DFT results

crystal & case & theory & Ta–O distance for the bond formed in the reaction, in the product [angstrom] \\
\hline
hydroxylated m-HfO2(-111) with 2.3 terminal and 2.3 bridging OH groups per nm² & reaction O-Ta(NMe2)4* + H2O → O-Ta(NMe2)3(OH)* + HNMe2 (co-reactant's ligand exchange; following O-H* + Ta(NMe2)5 → O-Ta(NMe2)4* + HNMe2; the grafted Ta is bonded to one O and one OH of the surface), lateral cell area of 1.31 nm² & r2SCAN+rVV10 & 2.18 \\